Computed values

According to r²SCAN+rVV10, zinc blende AlN with Hf on 4.17% of the cation sites and C on 4.17% of the anion sites (stress-free, one quasi-random Al46Hf2C2N46 cell) has a mean Bader charge of Al of 2.49 e, a mean Bader charge of Hf of 2.18 e, a mean Bader charge of C of -2.67 e and a mean Bader charge of N of -2.47 e. According to rev-vdW-DF2 on r²SCAN+rVV10 geometries, one HCl molecule in densified amorphous SiO2 (at one cell's lowest site, centred 2.78 Å from the nearest atom of the undisturbed glass, closest contact H to O 1.84 Å) (remark: not checked against measurements; the glass is a bond-switching model; for the intact gas, which may also react with the glass) has a solution energy (from the free gas, negative if bound) of 0.14 eV. According to r²SCAN+rVV10, a free-standing (010) slab of monoclinic (P21/c) ZrO2 with 6 cation layers (under -3% biaxial strain, clean surfaces) (remark: not checked against measurements) has a mean cation Bader charge in cation layer 1 (counted from the surface, mean of both faces) of 2.61 e, a mean cation Bader charge in cation layer 2 (counted from the surface, mean of both faces) of 2.65 e and a mean cation Bader charge in cation layer 3 (counted from the surface, mean of both faces) of 2.66 e. According to r²SCAN, substitutional Ge solute on the Sb site at a coherent (111) twin boundary in cubic gallium antimonide (space group F-43m) (rotational twin, defect charge q = -1) (remark: not checked against measurements) has a segregation energy (on the site nearest the fault plane, negative if bound, from the side of the polar fault on which the guest's energy is lower) of 0.037 eV and a segregation energy (on the lowest site near the fault, negative if bound, from the side of the polar fault on which the guest's energy is lower) of 0.001 eV. At the CCSD(T)//ωB97X-D3(BJ) level, the gas-phase ion-pair formation e⁻ + tBuF → CH3CFCH3⁺ + CH3⁻ + e⁻ (parent molecule: tert-butyl fluoride) (remark: not checked against measurements) shows a thermochemical threshold energy at 0 K of 10.94 eV. At the harmonic transition-state theory on optB88-vdW//rev-vdW-DF2 level, Ru(CH3)F4* dissociation to RuF4* + CH3* on RuAl(100)-Al (remark: the same calculation in rev-vdW-DF2 missed its lab check on barriers; further bonds break past the saddle) shows a log10 of the forward rate constant in s⁻¹ (200 °C) of -12.9, a log10 of the forward rate constant in s⁻¹ (300 °C) of -8.5, a log10 of the forward rate constant in s⁻¹ (400 °C) of -5.3 and a log10 of the backward rate constant in s⁻¹ (300 °C, per site at unit coverages) of -11.8. At the HSE06 on r²SCAN geometries level, an O atom (neighbours Ga at 1.82 Å (which has 4 O), Zn at 1.87 Å (4 O), Zn at 1.98 Å (4 O); 2.62 Å from the defect) at interstitial H (charge 0; as H on metal; nearest metals Zn at 1.8 Å, Zn at 1.8 Å, Zn at 3.4 Å, Zn at 3.4 Å and Ga at 3.5 Å) in underdense amorphous InGaZnO4 of density 5.53 g/cm³ (remark: a learned potential made the glass; this form is never the stable one in HSE06) shows an isotropic ¹⁷O hyperfine coupling of -22.0 MHz, a principal ¹⁷O hyperfine value (smallest in size) of -9.1 MHz, a principal ¹⁷O hyperfine value (middle in size) of -9.3 MHz and a principal ¹⁷O hyperfine value (largest in size) of -47.6 MHz. According to r²SCAN, D0c Pt3Al (r2SCAN-optimized geometry) (remark: the lattice has imaginary phonons at 295 K in one or more functionals) has a mean Fermi velocity of 4.99 ×10⁵ m/s. According to HSE06 on r²SCAN geometries, an In atom (neighbours O at 2.04, 2.12, 2.16 and 2.49 Å; nearest metal Ga at 3.09 Å; 1.72 Å from the defect) with the most spin in its sphere at an O vacancy (charge +1; the missing O was bonded to 2 In and 1 Ga; nearest metals In at 1.7 Å, Ga at 1.8 Å, In at 2.5 Å, Ga at 2.9 Å and Zn at 3.0 Å) in amorphous phase of In-Ga-Zn-O with 2:3:1 cation stoichiometry (remark: a learned potential made the glass; this form is never the stable one in HSE06) has a net s spin on the atom (in its PAW sphere) of 0.082 electrons, a net p spin on the atom (in its PAW sphere) of 0.058 electrons and a net d spin on the atom (in its PAW sphere) of 0.008 electrons. At the rev-vdW-DF2//r²SCAN+rVV10 level, the removal of one surface atom as Ge(g) on initially clean Ge(100)-p(2×2) with buckled dimers after adsorption of 1.6 O atoms per nm² (1.28 nm² surface cell) (remark: not checked against measurements; a rebuilt layer, which a real surface needn't reach; an upper bound) shows a removal energy (at the easiest site found, with any ligands taken from the surface) of 4.64 eV. At the LAK level, Sc3OsC4 (space group Immm) (r2SCAN structure, axes a < b < c) shows a mean Fermi velocity of 4.78 ×10⁵ m/s. According to r²SCAN ΔSCF, a Ga atom (neighbours O at 1.85, 1.95, 2.05 and 2.07 Å; H at 1.55 Å; nearest metal Ga at 3.06 Å; 1.55 Å from the defect) at interstitial H (charge -1; as H on metal; nearest metals Ga at 1.5 Å, Zn at 2.6 Å, Ga at 3.0 Å, Ga at 3.0 Å and Ga at 3.1 Å) in amorphous phase of In-Ga-Zn-O with 1:3:2 cation stoichiometry (remark: not checked against measurements; a learned potential made the glass; usually not the lowest form at this charge; without the cell's charged background, about 0.2 eV higher per unit of positive charge) has a core-level Ga 2p binding-energy shift (relative to its element's mean in the defect-free film) of -0.35 eV.